Calculated properties

Formula; Space group; System; Functional; Remark; Result
fluorine-doped Ga2O3 in the α (R-3c) phase (F on 2.08% of O sites, 1.3×10²¹ F atoms per cm³); -; periodic charge-neutral doping, pristine r2SCAN lattice constants, SOC not included; LAK on r²SCAN geometries; the same calculation in HSE06 missed its lab check; "electron optical mass (pristine host, rigid-band model, same carrier concentration) 0.438 mₑ; unscreened Drude plasma frequency of the pure host with equivalent rigid-band electron doping 2.02 eV"
Au; Fm-3m, no. 225; interstitial F (F_i) diffusion, at the highest-energy saddle point for 3D diffusion, F coordinated by 7 Au; r2SCAN; -; "QTAIM atomic charge q(F) -0.69 e; V_Bader(F) 9.1 Å³"
amorphous In-Ga mixed oxide with a molar In-to-Ga ratio of 1:5; -; "13 O atoms (those within 4 Å of the defect) at an O vacancy (charge 0; the missing O was bonded to 1 In and 2 Ga; nearest metals Ga at 1.3 Å, Ga at 1.4 Å, In at 2.6 Å, Ga at 3.3 Å and In at 3.7 Å)"; r2SCAN; "not checked against measurements; a learned potential made the glass"; average defect-induced change in the initial-state O 1s binding energy of the same atoms -0.03 eV
amorphous In-Zn mixed oxide with a molar In-to-Zn ratio of 1:5; -; "Zn atom (bonded to 4 O; 2.05 Å from the defect) at an O vacancy with one H 4.0 Å away (charge -1; as H on metal; the missing O was bonded to 4 Zn; the metals nearest to the vacant site are In at 1.9 Å, Zn at 2.0 Å, Zn at 2.0 Å, Zn at 2.0 Å and In at 3.2 Å)"; r2SCAN; "not checked against measurements; a learned potential made the glass; it may ionize in a larger cell; metals trap two of the electrons, and in HSE06 such forms are almost never as stable as charge +1; without the cell's charged background, about 0.2 eV higher per unit of positive charge; with the core hole its sign may differ"; "Zn 1s binding energy shift without final-state effects, relative to the Zn average in the defect-free film 0.27 eV; initial-state zinc 1s core-electron binding energy minus that of the same atom without the defect 0.19 eV"
wurtzite ZnO(10-10) with a hydroxylated surface: terminal OH 3.0 nm⁻², bridging OH 3.0 nm⁻², H2O 3.0 nm⁻²; -; reaction O-H* + InMe3 → O-InMe2* + CH4 (first ligand exchange), 1.34 nm² surface cell; transition-state theory on rev-vdW-DF2//r²SCAN+rVV10; "r2SCAN+rVV10 missed its lab check on barriers; other bonds change too"; "log10 k (s⁻¹) for barrier crossing from the adsorbed state, 100 °C 6.7; log10 k (s⁻¹) for barrier crossing from the adsorbed state, 200 °C 8.1; log10 k (s⁻¹) for barrier crossing from the adsorbed state, 300 °C 9.0; log10 k (s⁻¹) for barrier crossing from the adsorbed state, 400 °C 9.6"
Hf–O bond cleavage by H3PO4 in the hafnium silicate cluster model Hf(OH)3-OSi(OH)3 in aqueous solution; -; 3 additional explicit H₂O, etchant at 1 mol L⁻¹, path starting with binding of the new group at the metal center; ωB97M-V/SMD//B3LYP-D4; "this method missed its lab check; the metal has fewer neighbors than in many solids, so may react far more easily than its film; the metal may hold too few waters; ωB97M-V's barriers on metals are below measured ones; forms with a further bridge, which can be much lower, were left out"; log10(k_Eyring/s⁻¹) per bond at 25 °C with 1 mol/L etchant 1.9
Si2CN4; Aea2; Ni on Si's site; r2SCAN; this charge state isn't settled; "d_min(Ni–N), q = +2 1.80 Å; Ni off-site displacement, q = +2 0.10 Å; d_min(Ni–N), q = +1 1.80 Å; Ni off-site displacement, q = +1 0.10 Å; d_min(Ni–N), q = 0 1.82 Å; Ni off-site displacement, q = 0 0.10 Å"
I migration from CuI* onto adsorbed Al(CH3CH(CH2)CH3)3, leaving Al(CH3CH(CH2)CH3)3I* and Cu*, at the Al/Cu-terminated η2-CuAl(001) surface with axes b < c < a; -; -; rev-vdW-DF2; "this method missed its lab check; a pose with a barely broken bond is lower; only an estimate, as no saddle converged"; activation energy E_a (reference: reactants adsorbed separately) 0.63 eV
intermediate of the gas-phase protolysis Ru(C2H5)Cp(CO)2 + CH3CH(CH3)OH → Ru(CH3CH(CH3)O)Cp(CO)2 + C2H6; -; singlet, in which the incoming O or N is bound to a CO's carbon, off the path; ωB97X-D3(BJ); -; "ruthenium–carbon distance for the bond that the reaction cleaves 2.58 Å; Ru-C MBO (bond broken on reaction) 0.25; hydrogen–oxygen distance for the bond that the reaction cleaves 2.37 Å; H-O MBO (bond broken on reaction) 0.00; Ru-O internuclear distance for the bond formed in going from reactants to products 2.88 Å; Mayer bond order (MBO) of the Ru–O bond created during the reaction 0.00"
ordered Hf0.5Zr0.5O2; Pc, no. 7; pair made of an O monovacancy and La incorporated on the Zr sublattice, O site, 1 Hf + 2 Zr neighbours at a mean 2.11 Å, net moment 1 μB at charge -2 and 0 μB at charge -3; r2SCAN; "one charge is never the lowest (negative U); the host also self-traps holes; such energies were too low in their lab check"; vertical emission energy for recombination of a valence band hole with the defect in charge state -3 3.63 eV
cubic diamond (C); -; pair made of a C self-interstitial and a substitutional Be atom, charge -1, spin 1/2, about C1 symmetry, nucleus: C with 4 C at 1.45 to 1.58 Å, 2.15 Å from the atom with the most spin; PBEsol on HSE06 geometries; this charge is never the stable one; "A_iso(¹³C) 74.6 MHz; axial component b of the carbon-13 hyperfine tensor (A∥ = a + 2b) 4.90 MHz; local spin population from Voronoi analysis 0.042 electrons"
splitting of surface-bound CH2C(O)CHCCH into surface-bound CH2CCHCCH and O on the Al/Ir-terminated (110) face of IrAl already carrying 11.7 adsorbed aluminum atoms per square nanometer; -; surface cell area 1.02 nm²; harmonic transition-state theory on rev-vdW-DF2; "this method missed its lab check on clean surfaces' barriers; the surface itself rearranges"; "200 °C forward rate constant, log10(k/s⁻¹) 0.8; 300 °C forward rate constant, log10(k/s⁻¹) 3.1; 400 °C forward rate constant, log10(k/s⁻¹) 4.8"
Ir(EtCp) adsorbed on Ir(100); -; -; optB88-vdW//rev-vdW-DF2; the same calculation in rev-vdW-DF2 missed its lab check; formation energy with Ir(s), CH4(g) and H2(g) as reference states 4.72 eV
zinc-blende GaP; -; pair made of a P monovacancy and Te incorporated on the P sublattice, charge +1, spin 1/2, about C1 symmetry, nucleus: P with 4 Ga at 2.33 to 2.37 Å, 2.37 Å from the atom with the most spin; HSE06; this charge is never the stable one; "local spin population from Voronoi analysis 0.062 electrons; atomic s spin population ρ_s (PAW sphere) 0.005 electrons; local p-channel spin population (PAW-sphere projection) 0.026 electrons; d-orbital spin population in the atom's PAW sphere 0.003 electrons"
metathesis reaction Co(CH2CHCH2)(CO)3 + Al(C2H5)3 → Co(C2H5)(CO)3 + Al(CH2CHCH2)(C2H5)2 in the gas phase; -; -; ωB97X-D3(BJ); -; "singlet TS entropy with respect to the isolated reactants (step 2 of 2, 298 K, 1 bar) -214.4 J/(mol K); ZPE contribution to ΔH‡ referenced to infinitely separated reactants (singlet channel, step 2 of 2) 6.7 kJ mol⁻¹"
layered Ruddlesden-Popper perovskite Sr3Ti2O7; -; (001) epilayer, biaxial strain +0.5%, SG I4/mmm, ideal R-P axes, a ≤ b; PBEsol; "the same calculation in r2SCAN+rVV10 missed its lab check; r2SCAN+rVV10 missed a lab check of how strain shifts anatase's soft mode"; "soft-mode fraction of the ionic dielectric constant along a 0.93; fractional soft-mode contribution to ε_ion along b 0.93"
monoclinic HfO2; -; Cr incorporated on the Hf sublattice, defect charge -1, 3 unpaired electrons, free carriers not included as scatterers, concentration 1×10²⁰ cm⁻³, cell axes with a < b < c; r²SCAN + T-matrix and Boltzmann transport; "this method missed its lab check on dopants that give free carriers; the defect's scattering is probably a little low; leaves out scattering by the defect's spin or reorientation; the host's anharmonic force constants fit less well than usual"; "a-axis phonon thermal conductivity at 300 K 12.0 W m⁻¹ K⁻¹; κ_ph (∥ b, T = 300 K) 13.3 W m⁻¹ K⁻¹; phonon thermal conductivity normal to the (001) plane at 300 K 10.2 W m⁻¹ K⁻¹"
amorphous Ga-Zn oxide (Ga:Zn = 1:1); -; "Zn atom (bonded to 4 O and 1 H; to 4 O without the defect; 2.19 Å from the defect) at interstitial H (charge -1; as H on metal; nearest metals Ga at 1.6 Å, Zn at 2.2 Å, Ga at 2.5 Å, Zn at 2.9 Å and Zn at 3.0 Å)"; r2SCAN; "such values missed their lab check; a learned potential made the glass; usually not the lowest form at this charge"; "C_Q(⁶⁷Zn) -18.7 MHz; EFG asymmetry parameter η 0.14"
Sc2O3 in the amorphous state; -; one He atom, most stable site in a single supercell, center 2.06 Å from the nearest unperturbed host atom, shortest guest–host distance d(He–Sc) = 2.29 Å; r²SCAN on r²SCAN+rVV10 geometries; "not checked against measurements; a learned potential made the glass"; solution energy E_sol (gas-phase reference, negative = bound) 0.53 eV
H3O⁺-mediated Si–O bond hydrolysis in Si(OSiH3)(OH)2–OSiH3 (SiO2 cluster model) in aqueous solution; -; with 6 extra explicit water molecules and 1 M etchant, via an associative route; B3LYP-D4/C-PCM; "this method missed its lab check; probably too high, as the hydronium must stay beside the bond"; rise in G at 25 °C evaluated between the same two points as the ωB97M-V barrier 88.3 kJ mol⁻¹
low-cristobalite SiO2(101) carrying 4.9 single (Q³) SiOH groups per 100 Å²; -; "reaction Ge-O-H* + ZnEt2 → Ge-O-ZnEt* + C2H6 (next cycle's ligand exchange; following O-H* + GeCl4 → O-GeCl3* + HCl and then O-GeCl3* + H2O → O-GeCl2(OH)* + HCl and then O-GeCl2(OH)* + H2O → O-GeCl(OH)2* + HCl and then O-GeCl(OH)2* + H2O → O-Ge(OH)3* + HCl; the grafted Ge is bonded to one O of the surface), 1.63 nm² supercell"; transition-state theory on RPBE//r²SCAN+rVV10; r2SCAN+rVV10 missed its lab check on barriers; "log10 of the gas-surface reaction rate per available site (s⁻¹) at a reactant partial pressure of 1 Torr and 100 °C -14.7; log10 of the gas-surface reaction rate per available site (s⁻¹) at a reactant partial pressure of 1 Torr and 200 °C -11.5; log10 of the gas-surface reaction rate per available site (s⁻¹) at a reactant partial pressure of 1 Torr and 300 °C -9.4; log10 of the gas-surface reaction rate per available site (s⁻¹) at a reactant partial pressure of 1 Torr and 400 °C -7.9"
amorphous Ga-Zn mixed oxide with a molar Ga-to-Zn ratio of 5:1; -; "O atom (bonded to 3 Ga; 3.00 Å from the defect) at an O vacancy holding one H (charge +1; as H on metal; the missing O was bonded to 3 Ga; nearest metals Ga at 1.7 Å, Ga at 1.8 Å, Ga at 2.6 Å, Ga at 3.3 Å and Ga at 3.4 Å)"; HSE06 on r²SCAN geometries; "such values missed their lab check; a learned potential made the glass; includes a lasting rearrangement of the glass"; C_Q(¹⁷O) -2.58 MHz
TiC; Fm-3m, no. 225; Os interstitial; PBEsol on r²SCAN geometries; not checked against measurements; dissolution energy of Os, referenced to bulk Os 8.67 eV
SiOCN glass (H atomic fraction 11%, model stoichiometry Si40O40N18C10H14); -; reaction Si-N + CH3OH → Si-OCH3 + H-N of one molecule with one Si-N bond, at one 1.72 Å bond picked for a low transition state, with the attacked Si bonded to 1 O and 3 N, and the leaving N to 1 H and 2 Si at angles of 116° and 116° to the bond, with the molecule beside it, before it reacts; r²SCAN+rVV10; the glass is a bond-switching model; "d(Si–N) between the attacked and leaving atoms 1.74 Å; distance between the attacked Si and the O of the molecule 3.61 Å; d(O_molecule–H_transferred) 0.99 Å; r(leaving N···transferred H) 1.79 Å"
CNH2* dissociation to CNH* + H* at the (111) surface of platinum; -; -; rev-vdW-DF2; -; "N-H bond length in the transition state (breaking bond) 1.44 Å; magnitude of the TS imaginary frequency with the slab atoms held fixed 1291 cm-1; total net Bader charge of the adsorbed species in the TS geometry -0.03 e; ZPE difference between transition state and initial state -0.18 eV"
the reactant complex of the gas-phase protolysis Nb(CH3)3Cl2 + CH3OH → Nb(CH3O)(CH3)2Cl2 + CH4; -; singlet; r²SCAN-D4//ωB97X-D3(BJ); not checked against measurements; relative enthalpy ΔH at 298 K (isolated reactants taken as zero) -24.9 kJ mol⁻¹
Hf; P63/mmc, no. 194; vacancy-mediated migration of Mo, substitutional on the Hf site, paired with V_Hf; optB86b-vdW on r²SCAN geometries; not checked against measurements; "migration barrier within the (001) plane 0.61 eV; upper limit on the migration energy for diffusion in all three dimensions 0.68 eV; energy of the highest solute–vacancy exchange transition state above the lowest-energy solute–vacancy pair 0.61 eV; E_b(solute–vacancy), with E_b > 0 for attraction 0.12 eV"
zinc-blende GaAs; F-43m, no. 216; pair made of Zn incorporated on the Ga sublattice and Si incorporated on the Ga sublattice, charge 0, atom: As with 1 Si at 2.37 Å, 2 Ga at 2.47 Å and 1 Zn at 2.48 Å, 2.4 Å from the defect; PBEsol ΔSCF on r²SCAN geometries; "such values missed their lab check; one k-point can split like atoms by about 0.3 eV"; As 3d core-level shift (CLS) referenced to the ideal bulk crystal 0.09 eV
h-BN; -; pair made of O incorporated on the N sublattice and N on the B site, at the measured lattice, charge 0, spin 1/2, about Cs symmetry, nucleus: B with 3 N at 1.44 to 1.45 Å, 3.12 Å from the atom with the most spin, mean of 2 alike; HSE06; -; "nuclear quadrupole coupling constant of ¹¹B 3.72 MHz; EFG asymmetry parameter η 0.03; local spin population from Voronoi analysis 0.000 electrons"
Cu3Al; Pmmn; free-standing 0.49 nm diameter [010] nanowire, with the a axis shorter than b, 8 atoms per repeat, as Al2Cu6, 300 K, current along the wire; RPBE on rescaled r²SCAN geometries; "not checked against measurements; very sensitive to the Fermi level; run without spin, though it may be magnetic"; "conductance in the ballistic limit 2.62 G₀; conductance per unit cross-section in the ballistic limit 1.03 ×10¹⁵ S/m²; conductance per unit cross section relative to bulk in the ballistic limit 1.08; ratio of electrical conductivity to that of the bulk for a common constant relaxation time 1.03"
chlorinated α-Al2O3(0001) surface holding 5.1 bridging OH and 5.1 terminal Cl per nm²; -; "N atom (in C4H13N2Si; bonded to 2 C and Si) of the adsorbed product of the step O-H* + SiH(NMe2)3 → O-SiH(NMe2)2* + HNMe2, 0.73 nm⁻² coverage"; r²SCAN on r²SCAN+rVV10 geometries; the product may have lower forms; "Bader effective charge of nitrogen in the ground state -1.61 e; Q_Bader of N (final state, incl. core-hole charge) -1.36 e; gain in QTAIM electron population of the adsorbate due to the core hole (exaggerates the charge transfer) 0.14"
an extra Ti atom in amorphous Si3N4; -; mean over cells' lowest sites; r2SCAN; "not checked against measurements; a learned potential made the glass; the guest binds to a flaw of the glass in some cells; charge or spin leaves the guest in some cells"; "ε(2+/3+) − E_v 0.90 eV; ε(+/2+) − E_v 1.22 eV"